Computed values

Task: estimate the DFT (r2SCAN) result for CaFeTi2N4 (calcium iron titanium nitride) (space group Cmcm, no. 63).
Answer: calculated band-gap energy 0.00 eV

Q: What does r2SCAN+rVV10 give for C4H4ClCuN2S (space group P-1, no. 2)?
A: The mean atomic volume is 11.7 Å³ per atom.

Task: estimate the r2SCAN+rVV10 result for C6H14AgClN2O4 (space group P21/m).
Answer: electron effective mass mn* (density of states) 2.5 m_0, conduction-band effective DOS at 300 K 1e+20 cm⁻³, CB1–CB2 separation 0.05 eV, hole effective mass mh* 5.4 m_0, density of states effective mass of holes 7.7 m_0 and effective density of states in the valence band at 300 K 5.4e+20 cm⁻³

Task: estimate the hybrid DFT (HSE06) result for BaMoO6Se (space group P21/c, no. 14).
Answer: calculated band-gap energy 4.42 eV

Task: estimate the DFT (r2SCAN) result for intermetallic CoPt3 (space group Cmmm, no. 65).
Answer: magnetic moment at the Co site 2.27 μ_B
As measured, CoPt3 (L1_2 ordered, Pm-3m) has an ordered moment of 1.64 μB (for Co, bulk, chemically ordered, polarized neutron scattering).

Task: estimate the DFT (r2SCAN) result for ZrFeCoP2 (zirconium iron cobalt phosphide) (space group I-4m2, no. 119).
Answer: total magnetic moment per atom 0.00 Bohr magnetons per atom

Q: What does DFT (r2SCAN) give for IrSi2 (space group Cmce)?
A: The Fermi-level DOS projected onto Ir 5d orbitals (per eV per Ir atom) is 0.17 and the Fermi-level DOS projected onto Si 3p orbitals (per eV per Si atom) is 0.10.

Q: What does DFT (r2SCAN) give for intermetallic Ca2LaSc (space group P4mm, no. 99)?
A: The first-neighbor distance r(La–Sc) is 3.39 Å, the first-neighbor distance r(Ca–Sc) is 3.52 Å and the distance between nearest calcium atoms is 3.85 Å.

Q: What does hybrid DFT (HSE06) give for Rb2LiLuSb2 (rubidium lithium lutetium antimonide) (space group Ibam, no. 72)?
A: The calculated band-gap energy is 1.72 eV.

Q: What does DFT (r2SCAN) give for MgRh2PtB (space group P4/mmm)?
A: The calculated band-gap energy is 0.00 eV.

Task: estimate the r2SCAN+rVV10 result for CuAl5Te8 (copper aluminum telluride) (space group F-43m, no. 216).
Answer: mean atomic volume 26.9 Å³ per atom

Task: estimate the DFT (r2SCAN) result for Y6AsO12 (space group R-3, no. 148).
Answer: Bader partial charge averaged over Y sites 2.23 e, Bader partial charge averaged over As sites 2.80 e and Bader partial charge averaged over O sites -1.35 e